DFT results

* C2H2 adsorbate on Al3Ti(110), Al-terminated: rev-vdW-DF2 zero-point energy change on adsorption 0.06 eV, net Bader charge on the adsorbate -2.46 e, work function change on adsorption (one adsorbate per 1.4 nm²) -0.21 eV, highest harmonic wavenumber of the adsorbate 2964 cm-1
* CH3C(CH2)CH3* on γ-TiAl(110) with Al termination: rev-vdW-DF2 zero-point energy change on adsorption 0.01 eV, net Bader charge on the adsorbate -0.07 e, work function change on adsorption (one adsorbate per 1.37 nm²) -0.45 eV, highest harmonic wavenumber of the adsorbate 3120 cm-1
* C2H6 adsorbed on C49 TiSi2(021) with Si termination (a < c < b setting): rev-vdW-DF2 zero-point energy change on adsorption 0.01 eV, net Bader charge on the adsorbate -0.03 e, work function change on adsorption (one adsorbate per 1.36 nm²) -0.06 eV, highest harmonic wavenumber of the adsorbate 3008 cm-1
* adsorbed CO on Si-terminated tetragonal MoSi2(112): rev-vdW-DF2 zero-point energy change on adsorption 0.07 eV, net Bader charge on the adsorbate -0.41 e, work function change on adsorption (one adsorbate per 1.24 nm²) 0.19 eV, highest harmonic wavenumber of the adsorbate 1905 cm-1